When ScZr2FeCu2Al3 (Amm2) is calculated with r²SCAN, the 3d orbital population per Sc atom (occupied states) is 1.8, the Sc 3d-band center vs. E_F (occupied states) is -1.82 eV, the 4d orbital population per Zr atom (occupied states) is 3.2, the Zr 4d-band center vs. E_F (occupied states) is -1.80 eV, the 3d orbital population per Fe atom (occupied states) is 6.9 and the Fe 3d-band center vs. E_F (occupied states) is -2.09 eV. When Sc5PtIn4 (P4/mmm, tetragonal) is calculated with r²SCAN, the 3d orbital population per Sc atom (occupied states) is 1.8, the Sc 3d-band center vs. E_F (occupied states) is -1.86 eV, the 5d orbital population per Pt atom (occupied states) is 9.0, the Pt 5d-band center vs. E_F (occupied states) is -4.06 eV, the 5s orbital population per In atom (occupied states) is 1.2 and the In 5s-band center vs. E_F (occupied states) is -5.91 eV. We ran r²SCAN on MgZrAgIn (Pmmm, orthorhombic) and found that its 4d orbital population per Zr atom (occupied states) is 3.3, its Zr 4d-band center vs. E_F (occupied states) is -1.43 eV, its 4d orbital population per Ag atom (occupied states) is 9.8, its Ag 4d-band center vs. E_F (occupied states) is -4.90 eV, its 5s orbital population per In atom (occupied states) is 1.3 and its In 5s-band center vs. E_F (occupied states) is -5.68 eV. We ran r²SCAN on Na4Sc3TcO8 (R-3m) and found that its 3d orbital population per Sc atom (occupied states) is 1.2, its mean energy of the filled scandium 3d states measured from the valence band edge is -5.41 eV, its 4d orbital population per Tc atom (occupied states) is 5.2, its mean energy of the filled technetium 4d states measured from the valence band edge is -3.29 eV, its 2p orbital population per O atom (occupied states) is 5.1 and its mean energy of the filled oxygen 2p states measured from the valence band edge is -5.00 eV. When Rb3Ce3ThSe8 (R-3m, rhombohedral) is calculated with r2SCAN+rVV10, the 4p orbital population per Rb atom (occupied states) is 6.0, the mean energy of the filled rubidium 4p states measured from the valence band edge is -11.61 eV, the 5d orbital population per Ce atom (occupied states) is 1.7, the 4f orbital population per Ce atom (occupied states) is 1.2, the mean energy of the filled cerium 4f states measured from the valence band edge is -0.24 eV and the 6d orbital population per Th atom (occupied states) is 2.3. When ScWRu2 (P4/mmm, tetragonal) is calculated with r²SCAN, the 3d orbital population per Sc atom (occupied states) is 1.9, the Sc 3d-band center vs. E_F (occupied states) is -2.84 eV, the 5d orbital population per W atom (occupied states) is 4.7, the W 5d-band center vs. E_F (occupied states) is -3.76 eV, the 4d orbital population per Ru atom (occupied states) is 7.3 and the Ru 4d-band center vs. E_F (occupied states) is -3.31 eV. We ran r²SCAN on UPd2Al3 (P6/mmm, hexagonal) and found that its 3p orbital population per Al atom (occupied states) is 2.2 and its Al 3p-band center vs. E_F (occupied states) is -3.33 eV. When Pb2MgUO6 (P21/c, monoclinic) is calculated with r²SCAN, the 6s orbital population per Pb atom (occupied states) is 1.8, the mean energy of the filled lead 6s states measured from the valence band edge is -5.89 eV, the 6p orbital population per Pb atom (occupied states) is 0.9, the mean energy of the filled lead 6p states measured from the valence band edge is -3.42 eV, the 6d orbital population per U atom (occupied states) is 1.8 and the mean energy of the filled uranium 6d states measured from the valence band edge is -4.29 eV.